Task: estimate the DFT (PBEsol) result for ScAlGaN3 (P3m1).
Answer: lowest optical phonon frequency at Γ (imaginary shown as negative) 134.7 cm^-1, orientationally averaged electronic relative permittivity εr,∞ 8.001 and directionally averaged long-wavelength refractive index 2.829

Q: What does r2SCAN meta-GGA give for Zr3Hf5Si8 (Pmm2) (2 GPa)?
A: The average volume per atom is 17.5 Å3/atom.

Task: estimate the DFT (PBE) result for PbSnO3 (Pm-3m) (20 GPa).
Answer: bulk modulus 236 GPa

Task: estimate the GW (G0W0 from PBE) result for In2GaAlO6 (R3).
Answer: calculated VBM–CBM gap 3.71 eV